Calculated properties

With r2SCAN, we obtain for HfZr₂N₃ (space group Immm, #71) an energy of formation of -1.9 eV per atom.
Calculations on NiSi₂P₃ (space group Cmc2₁, #36) with PBEsol, Reuss's bound at 300 K yield a Reuss bulk modulus at 300 K by PBEsol of 110.5 GPa.
Calculations on WReB (space group Fmmm, #69) with r2SCAN yield an energy of formation of -0.2 eV per atom.
Calculations on Lu₂Mg₂Ru (space group I4/mmm, #139) with isotropic Eliashberg theory in PBEsol yield a superconducting temperature by isotropic Eliashberg theory of 0.0 K.
Calculations on KRhAs (space group P4/nmm, #129) with r2SCAN yield a resistivity at 300 K of 40 μΩ cm.
Calculations on Li₂AuBi (space group F4̄3m, #216) with HSE06 yield a computed band gap of 0.0 eV.
Calculations on Zr2TiSb (space group I-4) with r2SCAN, from the Fermi surface yield a mean plasma frequency of 1.25 eV.
Calculations on CdSb₂Br₂ (space group R3̄m, #166) with r2SCAN with independent particles and rev-vdW-DF2's gap yield an electronic permittivity by independent particles of 9.77 and a spread of the onset of absorption between polarisations of 0.38 eV.
Calculations on Ba(OH)F (space group Pmn2₁, #31) with r2SCAN (remark: without LO-TO splitting) yield a top optical phonon of 3638 cm⁻¹.
With r2SCAN, we obtain for Na3F5 (space group P-3m1) a net moment of 0.0 μB per atom.
Calculations on NHF₆ (space group I4̄m2, #119) with r2SCAN+rVV10 yield a net moment of 0.0 μB per atom.
Calculations on Rb2AgRhI6 (space group I4/m) (no spin) with r2SCAN+rVV10 yield a computed least direct gap of 1.04 eV.
With r2SCAN, we obtain for Ti₂TaMo₂S₂ (space group I4/mmm, #139) a net moment of 0.0 μB per atom.
Calculations on B2 YMg (space group Pm3̄m, #221) with phonons alone in r2SCAN, at 300 K yield a mean free path of electrons at 300 K in r2SCAN of 4.2 nm.
With r2SCAN+rVV10, we obtain for AcCl₃ (space group P6₃/m, #176) a density of 4.84 g/cm³, an energy above competing phases of -1471 meV/atom and a cohesive energy of 4.91 eV/atom. As measured, it has a density of 4.81 g/cm³.
With r2SCAN+rVV10, we obtain for ScPdP (space group F4̄3m, #216) a density of 5.74 g/cm³, an energy above competing phases of 221 meV/atom and a cohesive energy of 5.20 eV/atom.
Calculations on cubic HgTe (space group F4̄3m, #216) with r2SCAN+rVV10 (remark: only rough, in a semimetal) yield a ratio of the second-greatest to the greatest of the three principal plasma energies of 1.
With PET-OMAD, we obtain for TcAlSi (space group P4/nmm, #129) a rise of pressure for each kelvin at fixed volume and 300 K by a learned potential of 4.30 MPa/K.
Calculations on Ni3FeO4 (space group C2/m) with r2SCAN+U yield a volume of 9 Å³ per atom.
Calculations on BaSn₅ (space group P6/mmm, #191) with r2SCAN, harmonic yield a lowest optical phonon at Γ (negative if imaginary) by r2SCAN of 31 cm⁻¹, a highest phonon at Γ without the LO shift by r2SCAN of 137 cm⁻¹, a lowest phonon among the waves that double the cell (negative if imaginary) by r2SCAN of 10 cm⁻¹, a most imaginary phonon (negative, or 0 if there is none) by r2SCAN of 0 cm⁻¹, a top of the phonon spectrum by r2SCAN of 141 cm⁻¹ and a mean phonon frequency by r2SCAN of 76 cm⁻¹.
With r2SCAN, we obtain for Ni5Be3H (space group P4/mmm) a density of 7.13 g/cm³, an energy above competing phases of 7 meV/atom, a cohesive energy of 4.42 eV/atom and a states at Fermi level of 0.36 per eV per atom.
With optB86b-vdW, we obtain for LiCaSb (space group Pnma) a density of 3.89 g/cm³ and an energy above competing phases of -89 meV/atom.
With r2SCAN, we obtain for InAlO3 (space group P63/mmc) a density-of-states mass of the electrons of 0.30 mₑ, an electron mass in the lightest direction of 0.30 mₑ, an electron mass in the heaviest direction of 0.31 mₑ, an electrons' distance to the next band at their edge of 1.76 eV, a density-of-states mass of the holes of 6.23 mₑ and a hole mass in the lightest direction of 1.20 mₑ.
Calculations on AgSe (space group R3̄m, #166) with r2SCAN+rVV10 yield a volume of 25 Å³ per atom.